Relaxed structures from a DFT study of the C vacancy at the C core of the 90° Shockley partial in SiC (F-43m)

They can include metastable forms and reference structures, such as a clean host or a free molecule. Learned potentials proposed many of the starting structures, and made any amorphous part.

The defect in the dipole's cell (C287Si288, charge -2), relaxed in r2SCAN:
575
Lattice="15.0888 -15.1411 0.0158 16.9147 15.1411 -0.0209 0 0 12.3218" pbc="T T T"
C 15.708 -12.927 0.017
Si 17.455 -12.288 0.016
C 12.061 -10.404 0.01
C 17.393 -10.402 0.009
Si 13.838 -9.775 0.011
C 8.447 -7.868 0.013
C 13.826 -7.878 0.006
Si 15.609 -7.253 0.005
C 15.644 -5.363 0.003
Si 22.679 -4.814 0.015
Si 6.599 -4.694 0.011
C 22.693 -2.973 0.002
C 27.801 -2.876 0.039
C 6.522 -2.802 0.007
Si 2.866 -2.197 0.016
Si 14.039 -2.194 0.001
Si 29.521 -2.215 0.019
C 2.611 -0.309 0.039
C 14.303 -0.312 0.002
C 29.309 -0.324 0.001
Si 0.802 0.321 0.017
Si 27.466 0.287 0.006
Si 6.05 0.36 0.02
C 16.288 2.212 -0.006
C 27.273 2.191 -0.004
Si 23.592 2.757 0.019
Si 29.041 2.835 -0.005
Si 12.829 2.902 -0.004
C 18.161 4.731 -0.005
C 23.563 4.694 0.008
C 12.869 4.767 0.001
Si 19.962 5.346 -0.002
Si 25.363 5.342 0
Si 14.631 5.383 -0.001
C 9.337 7.24 -0.005
C 14.634 7.26 0.005
C 19.97 7.25 -0.001
Si 11.097 7.867 0.017
Si 16.398 7.891 -0.001
Si 21.759 7.885 0.004
C 11.065 9.728 0.046
C 16.357 9.778 0.001
C 21.73 9.79 -0.003
Si 12.8 10.388 0.018
Si 18.12 10.409 -0.004
C 18.023 12.299 -0.007
Si 10.918 0.502 0.136
Si 24.422 -2.312 0.154
Si 24.523 0.031 1.023
Si 8.817 0.505 1.165
C 9.409 -2.729 1.448
C 20.031 -10.373 1.53
Si 16.506 -9.773 1.549
C 11.137 -7.874 1.546
C 16.49 -7.887 1.545
C 21.774 -7.89 1.535
Si 18.261 -7.254 1.543
Si 23.545 -7.29 1.55
Si 12.933 -7.248 1.547
C 18.289 -5.375 1.541
C 7.55 -5.293 1.547
C 12.968 -5.346 1.546
Si 20.069 -4.76 1.541
Si 9.367 -4.658 1.508
Si 14.775 -4.727 1.544
C 20.151 -2.882 1.533
C 14.882 -2.835 1.545
Si 21.945 -2.287 1.54
Si 16.707 -2.204 1.536
Si 11.341 -2.148 1.525
C 22.354 -0.43 1.452
C 26.578 -0.385 1.506
C 16.958 -0.318 1.523
Si 18.81 0.298 1.496
Si 30.154 0.316 1.535
C 24.499 2.05 1.544
C 3.261 2.226 1.538
C 13.653 2.222 1.537
C 18.985 2.193 1.518
C 8.452 2.317 1.465
Si 26.297 2.748 1.539
Si 20.837 2.781 1.516
Si 4.982 2.901 1.519
Si 10.203 2.948 1.523
Si 15.435 2.852 1.535
C 15.498 4.74 1.538
C 20.861 4.698 1.531
C 26.266 4.69 1.534
C 10.221 4.794 1.536
Si 6.698 5.399 1.507
Si 11.99 5.386 1.54
Si 17.281 5.367 1.535
C 11.986 7.246 1.55
C 22.673 7.248 1.543
C 17.29 7.26 1.538
Si 13.741 7.885 1.545
Si 19.072 7.888 1.537
C 13.703 9.761 1.55
C 19.038 9.786 1.537
Si 15.449 10.404 1.541
Si 20.817 10.429 1.536
C 15.357 12.289 1.534
Si 17.095 12.933 1.531
C 16.879 14.824 1.529
C 13.051 -12.927 1.555
Si 14.81 -12.295 1.557
C 14.74 -10.404 1.551
Si 11.14 -9.792 1.552
Si 7.547 -7.231 1.557
C 23.531 -5.45 1.558
Si 25.27 -4.801 1.622
C 3.82 -2.814 1.559
Si 26.889 -2.249 1.589
Si 5.606 -2.145 1.57
C 5.335 -0.258 1.616
C 11.761 -0.297 1.587
Si 3.477 0.341 1.569
Si 13.508 0.331 1.556
Si 22.673 5.312 1.554
C 25.212 -2.962 1.713
C 9.094 -0.276 2.893
Si 8.6 -2.102 3.021
C 19.623 -0.349 3.035
Si 21.505 0.236 2.977
Si 27.436 0.282 3.035
Si 7.58 2.945 3.014
C 7.581 4.796 3.041
C 15.714 -12.926 3.097
Si 17.462 -12.289 3.097
C 12.059 -10.411 3.092
C 17.395 -10.405 3.089
Si 13.837 -9.778 3.09
Si 19.15 -9.764 3.081
C 8.445 -7.883 3.093
C 13.826 -7.883 3.086
C 19.13 -7.895 3.082
Si 15.609 -7.255 3.085
Si 20.895 -7.277 3.078
Si 10.237 -7.23 3.083
C 15.645 -5.366 3.082
C 20.897 -5.428 3.084
C 10.257 -5.298 3.07
Si 22.665 -4.841 3.093
Si 12.081 -4.701 3.085
Si 17.434 -4.736 3.08
Si 6.65 -4.638 3.093
C 22.651 -3.028 3.096
C 17.539 -2.851 3.074
C 27.833 -2.884 3.102
C 12.165 -2.803 3.094
C 6.643 -2.668 3.093
Si 2.859 -2.199 3.093
Si 14.029 -2.189 3.086
Si 19.344 -2.23 3.069
C 2.621 -0.308 3.093
C 14.304 -0.306 3.106
C 29.306 -0.324 3.061
Si 0.816 0.322 3.081
Si 10.868 0.349 3.089
Si 16.121 0.322 3.076
C 21.715 2.132 3.063
C 11.019 2.238 3.058
C 16.296 2.212 3.07
C 27.263 2.185 3.079
C 5.824 2.348 3.07
Si 23.602 2.642 3.102
Si 18.107 2.834 3.06
Si 29.037 2.828 3.073
Si 12.795 2.858 3.072
C 23.574 4.633 3.092
C 12.848 4.738 3.079
C 18.166 4.732 3.069
Si 19.969 5.346 3.069
Si 25.359 5.318 3.076
Si 9.344 5.4 3.071
Si 14.62 5.368 3.077
C 9.337 7.248 3.08
C 14.625 7.25 3.082
C 19.98 7.259 3.074
Si 11.103 7.855 3.094
Si 16.393 7.886 3.079
Si 21.775 7.898 3.077
C 11.083 9.698 3.116
C 16.353 9.773 3.079
C 21.761 9.828 3.074
Si 12.809 10.379 3.092
Si 18.117 10.407 3.076
C 18.019 12.297 3.071
Si 14.449 12.927 3.071
Si 6.012 0.498 3.218
Si 24.314 -2.297 3.329
C 23.741 -0.785 4.287
Si 8.107 0.509 4.252
C 22.239 -0.526 4.5
C 8.441 2.318 4.549
C 13.046 -12.932 4.638
Si 14.809 -12.3 4.637
C 14.737 -10.408 4.632
C 20.03 -10.369 4.631
Si 11.149 -9.781 4.63
Si 16.504 -9.776 4.629
C 11.141 -7.869 4.623
C 16.486 -7.891 4.626
C 21.777 -7.888 4.619
Si 18.256 -7.26 4.622
Si 23.546 -7.283 4.635
Si 7.545 -7.237 4.63
Si 12.935 -7.247 4.625
C 18.278 -5.388 4.622
C 23.543 -5.437 4.643
C 7.548 -5.3 4.631
C 12.97 -5.35 4.621
Si 20.053 -4.779 4.621
Si 9.363 -4.662 4.622
Si 14.775 -4.729 4.621
C 20.109 -2.919 4.622
C 3.802 -2.832 4.627
C 14.886 -2.841 4.619
C 9.401 -2.732 4.619
Si 21.879 -2.344 4.629
Si 26.954 -2.276 4.644
Si 11.297 -2.152 4.649
Si 16.705 -2.206 4.612
Si 5.57 -2.146 4.63
C 26.736 -0.385 4.599
C 16.957 -0.321 4.605
Si 13.445 0.342 4.642
Si 18.781 0.303 4.575
Si 30.165 0.312 4.601
C 3.254 2.226 4.627
C 13.642 2.223 4.615
C 18.97 2.196 4.597
Si 15.433 2.848 4.609
Si 20.811 2.793 4.589
Si 26.343 2.799 4.635
Si 4.979 2.906 4.622
Si 10.198 2.902 4.596
C 15.496 4.737 4.615
C 20.853 4.704 4.607
C 26.283 4.712 4.62
C 10.217 4.765 4.606
Si 22.666 5.309 4.614
Si 6.7 5.398 4.593
Si 11.985 5.375 4.622
Si 17.281 5.363 4.611
C 11.984 7.237 4.634
C 22.67 7.246 4.615
C 17.288 7.256 4.616
Si 13.741 7.877 4.625
Si 19.07 7.883 4.614
C 13.706 9.751 4.629
C 19.033 9.779 4.614
Si 15.451 10.401 4.621
Si 20.811 10.42 4.612
C 15.362 12.288 4.615
Si 17.101 12.932 4.612
C 16.899 14.825 4.604
Si 25.305 -4.831 4.679
C 25.308 -3.012 4.726
C 5.16 -0.284 4.686
C 11.579 -0.268 4.691
Si 3.414 0.333 4.653
C 24.572 2.112 4.71
Si 24.988 0.233 5.046
C 7.824 -0.285 5.963
C 10.27 -5.325 6.15
Si 19.327 -2.23 6.148
Si 8.317 -2.137 6.093
C 19.6 -0.345 6.109
Si 21.46 0.235 6.055
Si 16.108 0.321 6.14
Si 27.563 0.258 6.128
C 21.687 2.145 6.125
C 16.288 2.211 6.149
C 5.875 2.253 6.147
Si 18.097 2.835 6.139
Si 7.59 2.932 6.102
C 7.58 4.785 6.127
Si 19.961 5.344 6.148
Si 9.346 5.387 6.146
C 15.711 -12.927 6.181
Si 17.458 -12.287 6.178
C 12.055 -10.412 6.174
C 17.396 -10.401 6.17
Si 13.835 -9.779 6.173
Si 19.148 -9.746 6.163
C 8.443 -7.878 6.174
C 13.822 -7.882 6.168
C 19.135 -7.877 6.162
Si 15.606 -7.256 6.166
Si 20.906 -7.258 6.159
Si 10.24 -7.239 6.163
C 15.64 -5.366 6.165
C 20.923 -5.394 6.163
Si 22.7 -4.787 6.181
Si 6.598 -4.695 6.169
Si 12.089 -4.714 6.161
Si 17.429 -4.738 6.161
C 17.526 -2.851 6.159
C 22.739 -2.926 6.185
C 27.841 -2.91 6.188
C 6.521 -2.803 6.168
C 12.194 -2.821 6.159
Si 2.867 -2.197 6.178
Si 14.036 -2.196 6.159
Si 24.492 -2.239 6.234
C 2.615 -0.31 6.203
C 14.301 -0.313 6.157
C 29.366 -0.335 6.153
Si 0.809 0.32 6.182
Si 6.049 0.359 6.181
C 27.271 2.161 6.175
C 11.076 2.345 6.151
Si 23.545 2.742 6.187
Si 29.041 2.828 6.164
Si 12.83 2.9 6.156
C 18.16 4.73 6.15
C 23.552 4.678 6.167
C 12.869 4.765 6.162
Si 25.352 5.328 6.157
Si 14.632 5.382 6.159
C 9.339 7.236 6.155
C 19.969 7.249 6.154
C 14.633 7.26 6.165
Si 11.102 7.855 6.18
Si 16.398 7.89 6.159
Si 21.758 7.882 6.153
C 11.078 9.707 6.21
C 16.357 9.776 6.162
C 21.729 9.788 6.152
Si 12.815 10.365 6.173
Si 18.121 10.408 6.157
C 18.024 12.298 6.156
Si 14.46 12.911 6.161
Si 10.919 0.501 6.296
C 25.134 -0.459 6.854
Si 8.817 0.504 7.325
C 9.409 -2.729 7.609
C 26.617 -0.475 7.558
C 22.161 -0.39 7.635
C 8.452 2.316 7.626
C 13.054 -12.933 7.72
Si 14.812 -12.297 7.719
C 14.739 -10.406 7.712
C 20.032 -10.372 7.692
Si 11.13 -9.802 7.714
Si 16.506 -9.773 7.71
C 11.13 -7.881 7.707
C 16.49 -7.887 7.706
C 21.775 -7.889 7.696
Si 12.928 -7.252 7.708
Si 18.261 -7.253 7.703
Si 23.547 -7.293 7.708
Si 7.545 -7.226 7.713
C 23.538 -5.453 7.716
C 12.964 -5.35 7.707
C 18.288 -5.374 7.701
C 7.549 -5.291 7.706
Si 20.067 -4.758 7.699
Si 9.366 -4.658 7.668
Si 14.77 -4.729 7.705
C 20.14 -2.876 7.694
C 3.82 -2.814 7.721
C 14.873 -2.837 7.706
Si 21.923 -2.285 7.701
Si 26.94 -2.324 7.734
Si 16.692 -2.206 7.697
Si 5.605 -2.145 7.731
Si 11.341 -2.149 7.686
C 11.762 -0.297 7.747
C 16.927 -0.32 7.686
Si 3.477 0.341 7.734
Si 13.51 0.33 7.716
Si 18.751 0.307 7.656
Si 30.16 0.311 7.702
C 3.262 2.226 7.7
C 13.654 2.221 7.697
C 18.963 2.197 7.68
Si 26.264 2.726 7.711
Si 15.436 2.85 7.695
Si 20.803 2.799 7.677
Si 4.983 2.901 7.68
Si 10.204 2.947 7.683
C 15.499 4.738 7.699
C 20.85 4.71 7.69
C 26.245 4.674 7.697
C 10.222 4.792 7.696
Si 22.655 5.337 7.703
Si 6.699 5.399 7.667
Si 11.992 5.383 7.703
Si 17.282 5.365 7.695
C 11.988 7.241 7.716
C 17.291 7.258 7.7
C 22.667 7.261 7.696
Si 13.743 7.88 7.71
Si 19.073 7.887 7.696
C 13.705 9.755 7.718
C 19.037 9.785 7.698
Si 15.451 10.4 7.706
Si 20.817 10.428 7.695
C 15.361 12.284 7.704
Si 17.098 12.93 7.698
C 16.882 14.822 7.698
Si 25.278 -4.811 7.772
C 25.233 -2.971 7.834
C 5.334 -0.259 7.778
C 24.374 2.127 7.783
Si 23.905 0.242 8.026
C 9.096 -0.275 9.054
C 17.396 -10.405 9.249
Si 19.15 -9.763 9.242
C 13.824 -7.884 9.247
C 19.13 -7.894 9.242
Si 15.607 -7.256 9.245
Si 20.895 -7.277 9.238
Si 10.237 -7.224 9.243
C 15.643 -5.367 9.243
C 20.898 -5.424 9.24
C 10.257 -5.295 9.231
Si 22.667 -4.848 9.247
Si 12.081 -4.7 9.247
Si 17.43 -4.737 9.24
C 22.666 -3.026 9.241
C 17.528 -2.851 9.236
Si 19.323 -2.228 9.23
Si 8.601 -2.102 9.182
C 19.543 -0.339 9.208
C 29.265 -0.331 9.212
Si 0.811 0.321 9.249
Si 16.112 0.323 9.247
Si 21.344 0.259 9.169
Si 27.382 0.269 9.187
C 11.02 2.238 9.219
C 16.292 2.212 9.236
C 21.665 2.159 9.237
C 27.249 2.175 9.229
C 5.825 2.347 9.231
Si 18.1 2.836 9.229
Si 29.03 2.822 9.229
Si 7.581 2.945 9.175
Si 12.797 2.857 9.234
C 12.849 4.736 9.242
C 18.165 4.734 9.234
C 7.582 4.796 9.201
Si 25.353 5.341 9.24
Si 9.345 5.399 9.231
Si 14.622 5.367 9.241
Si 19.965 5.353 9.235
C 9.337 7.246 9.239
C 14.626 7.25 9.248
C 19.979 7.263 9.236
Si 16.394 7.885 9.242
Si 21.773 7.906 9.238
C 16.353 9.773 9.245
C 21.761 9.832 9.235
Si 18.117 10.406 9.239
C 18.018 12.296 9.237
Si 14.44 12.921 9.239
C 15.716 -12.927 9.259
Si 17.463 -12.289 9.258
C 12.053 -10.415 9.251
Si 13.834 -9.781 9.25
C 8.443 -7.87 9.252
Si 6.651 -4.635 9.253
C 27.824 -2.893 9.288
C 12.164 -2.802 9.256
C 6.644 -2.667 9.254
Si 2.858 -2.2 9.257
Si 14.026 -2.189 9.25
C 2.618 -0.308 9.258
C 14.3 -0.306 9.272
Si 10.87 0.349 9.251
Si 23.535 2.801 9.294
C 23.54 4.716 9.26
Si 11.102 7.858 9.257
C 11.076 9.706 9.283
Si 12.807 10.372 9.265
Si 24.347 -2.337 9.398
Si 6.014 0.498 9.38
C 23.808 -0.502 9.841
Si 8.108 0.509 10.412
C 22.296 -0.52 10.546
C 8.442 2.318 10.71
C 13.04 -12.932 10.792
Si 14.805 -12.302 10.795
C 14.736 -10.408 10.792
C 20.029 -10.37 10.791
Si 11.154 -9.769 10.791
Si 16.503 -9.776 10.789
C 11.145 -7.86 10.783
C 16.486 -7.89 10.786
C 21.775 -7.89 10.778
Si 18.257 -7.259 10.782
Si 23.545 -7.287 10.793
Si 7.545 -7.226 10.795
Si 12.938 -7.243 10.786
C 18.28 -5.383 10.781
C 23.534 -5.444 10.798
C 7.549 -5.294 10.792
C 12.973 -5.346 10.782
Si 20.056 -4.776 10.779
Si 25.282 -4.812 10.84
Si 9.364 -4.659 10.783
Si 14.777 -4.727 10.783
C 20.12 -2.906 10.769
C 3.803 -2.832 10.789
C 14.886 -2.839 10.783
C 9.402 -2.73 10.78
Si 21.894 -2.349 10.764
Si 11.297 -2.15 10.811
Si 16.705 -2.205 10.78
Si 26.906 -2.248 10.82
Si 5.571 -2.146 10.792
C 26.66 -0.357 10.778
C 5.161 -0.283 10.847
C 16.951 -0.319 10.781
Si 3.415 0.333 10.814
Si 13.444 0.342 10.808
Si 18.769 0.307 10.768
Si 30.124 0.312 10.768
C 3.254 2.226 10.788
C 13.642 2.223 10.779
C 18.963 2.201 10.773
C 24.557 2.235 10.789
Si 15.432 2.848 10.775
Si 20.799 2.807 10.774
Si 26.34 2.835 10.777
Si 4.979 2.906 10.783
Si 10.198 2.903 10.757
C 15.497 4.737 10.779
C 20.849 4.717 10.779
C 26.29 4.74 10.776
C 10.217 4.766 10.767
Si 22.655 5.347 10.796
Si 6.699 5.396 10.752
Si 11.984 5.378 10.784
Si 17.281 5.363 10.777
C 11.982 7.243 10.797
C 17.29 7.256 10.78
C 22.666 7.268 10.784
Si 13.739 7.881 10.791
Si 19.071 7.884 10.779
C 13.701 9.756 10.801
C 19.034 9.779 10.777
Si 15.447 10.405 10.786
Si 20.812 10.42 10.776
C 15.351 12.293 10.784
Si 17.092 12.933 10.777
C 16.874 14.826 10.765
C 25.241 -2.971 10.887
C 11.58 -0.267 10.854
Si 24.875 0.354 11.054
C 7.825 -0.284 12.124
Si 21.602 0.234 12.223
Si 19.145 -9.749 12.324
C 19.13 -7.882 12.323
Si 20.899 -7.268 12.32
Si 10.244 -7.233 12.324
C 20.908 -5.41 12.322
C 10.273 -5.32 12.311
Si 12.092 -4.71 12.322
Si 17.434 -4.735 12.323
C 12.197 -2.819 12.321
C 17.54 -2.849 12.319
Si 19.349 -2.226 12.311
Si 8.318 -2.137 12.255
C 19.67 -0.349 12.262
Si 16.111 0.322 12.313
C 21.73 2.147 12.28
C 5.876 2.253 12.307
C 11.075 2.346 12.313
Si 18.099 2.836 12.313
Si 7.59 2.933 12.263
C 7.58 4.785 12.287
Si 9.345 5.389 12.307
